Simulation summary

We ran scalar-relativistic Hartree-Fock on the N–Kr pair (neutral atoms, isolated) (lowest state found, E(AB) − E(A) − E(B)) (remark: not checked against measurements) and found that its interatomic potential at 0.9 Å is 77.90 eV, its interatomic potential at 1 Å is 48.20 eV, its interatomic potential at 1.1 Å is 30.44 eV, its interatomic potential at 1.2 Å is 19.88 eV, its interatomic potential at 1.3 Å is 13.62 eV and its interatomic potential at 1.4 Å is 9.902 eV. When an isolated pair of neutral Mo and Lu atoms (lowest electronic state found, relative to the separate atoms) is calculated with scalar-relativistic CCSD(T) (remark: not checked against measurements), the interatomic potential at 0.9 Å is 347.0 eV, the interatomic potential at 1 Å is 208.0 eV, the interatomic potential at 1.1 Å is 126.6 eV, the interatomic potential at 1.2 Å is 77.96 eV, the interatomic potential at 1.3 Å is 48.20 eV and the interatomic potential at 1.4 Å is 29.22 eV. When the Be–Xe pair (neutral atoms, isolated) (lowest state found, E(AB) − E(A) − E(B)) is calculated with scalar-relativistic LDA (remark: not checked against measurements), the interatomic potential at 1.5 Å is 9.936 eV, the interatomic potential at 1.6 Å is 7.062 eV, the interatomic potential at 1.8 Å is 3.717 eV, the interatomic potential at 2 Å is 2.058 eV, the interatomic potential at 2.2 Å is 1.160 eV and the interatomic potential at 2.4 Å is 0.637 eV. When the Ag–Sb pair (neutral atoms, isolated) (lowest state found, E(AB) − E(A) − E(B)) is calculated with scalar-relativistic r2SCAN (remark: not checked against measurements), the interatomic potential at 1.4 Å is 46.31 eV, the interatomic potential at 1.5 Å is 29.29 eV, the interatomic potential at 1.6 Å is 18.27 eV, the interatomic potential at 1.8 Å is 6.394 eV, the interatomic potential at 2 Å is 1.300 eV and the interatomic potential at 2.2 Å is -0.817 eV.